Computed values

At the r2SCAN level, Mn2CoInN [P4/mmm, tetragonal] shows a formation energy per atom of -0.20 eV per atom.
According to r2SCAN+U, In2CrF8 [C2/m, monoclinic] has a formation energy per atom of -2.76 eV per atom.
At the r2SCAN+rVV10 level, C8H18Cl2N2PtS2 [P-1, triclinic] shows a formation energy per atom of -0.22 eV per atom.
According to r2SCAN+rVV10, KYCuSe3 [P21/m] has a formation energy per atom of -1.37 eV per atom.
According to r2SCAN, Ca3Ni8Cu [R-3m, rhombohedral] has a formation energy per atom of -0.12 eV per atom.
At the r2SCAN+rVV10 level, GdSb [Fm-3m] shows a formation energy per atom of -1.35 eV per atom. In experiments on it, the formation enthalpy is -65.5 kcal/mol (NaCl type).
According to r2SCAN+rVV10, Na2TlSbBr6 [R3, rhombohedral] has a formation energy per atom of -1.15 eV per atom.
At the r2SCAN+rVV10 level, Ba3MgO [Pm-3m, cubic] shows a formation energy per atom of -1.16 eV per atom.
According to r2SCAN+U+rVV10, Cs2KMoBr6 [Fm-3m, cubic] has a formation energy per atom of -1.61 eV per atom.
At the r2SCAN+rVV10 level, K3AcPu2S6 [C2/m, monoclinic] shows a formation energy per atom of -2.04 eV per atom.
At the r2SCAN level, CaSc5S6 [C2/m, monoclinic] shows a formation energy per atom of -2.14 eV per atom.
According to r2SCAN, Cu3Al2 [R-3m] has a formation energy per atom of -0.20 eV per atom. As measured, Cu3Al2 (phase not stated) has a formation enthalpy of -26.2 kcal/mol (298 K).
According to r2SCAN+rVV10, BaBiP [Cmcm, orthorhombic] has a formation energy per atom of -0.86 eV per atom.
At the r2SCAN level, Ti2CuBi3 [P-4m2, tetragonal] shows a formation energy per atom of -0.04 eV per atom.
According to r2SCAN, BiCuW2O8 [P-1, triclinic] has a formation energy per atom of -1.89 eV per atom.
At the r2SCAN level, Ti8C4ON3 [R-3m, rhombohedral] shows a formation energy per atom of -1.62 eV per atom.
According to r2SCAN, LiYb(CN2)2 [Pbcn, orthorhombic] has a formation energy per atom of -0.75 eV per atom.
According to r2SCAN, ZrCo5P2 [Immm] has a formation energy per atom of -0.52 eV per atom.
At the r2SCAN+U level, RbYPuCl6 [P-31c] shows a formation energy per atom of -2.44 eV per atom.
At the r2SCAN level, SmEuCuS3 [Pnma] shows a formation energy per atom of -1.92 eV per atom.
At the r2SCAN+rVV10 level, CaGe3Cl8 [Cm, monoclinic] shows a formation energy per atom of -1.32 eV per atom.
According to r2SCAN, Nb2Cr4Si5 [Ibam] has a formation energy per atom of -0.41 eV per atom.
At the r2SCAN+rVV10 level, NiFe2Te2 [Ibam] shows a formation energy per atom of -0.09 eV per atom.
At the r2SCAN level, Mg2NiP [Amm2] shows a formation energy per atom of -0.46 eV per atom.